Calculated properties

a-CaMgSi2O6, reaction Ca-O + HF → Ca-F + H-O of one molecule with one Ca-O bond, at one 2.36 Å bond picked as typical, with the attacked Ca bonded to 6 O, and the leaving O to 1 Si, 1 Mg and 1 Ca at angles of 104° and 129° to the bond, before the molecule comes
functional: r²SCAN+rVV10
remark: a learned potential made the glass
attacked-Ca Bader charge: 1.66 e
QTAIM charge of the leaving O atom: -1.61 e